Calculated properties

Task: estimate the PBEsol result for a Sn(Ge) center in diamond-cubic germanium (neutral charge state).
Answer: separation between the tin atom and each of its 4 nearest germanium atoms 2.59 Å

Q: What does HSE06 give for Sn on Si's site in zinc-blende GeSi (space group F-43m) (ordered model, neutral)?
A: The separation between the tin atom and each of its 4 nearest germanium atoms is 2.57 Å and the force constant k of the Sn–Ge stretch (4 nearest Ge atoms) is 8.1 eV/Å².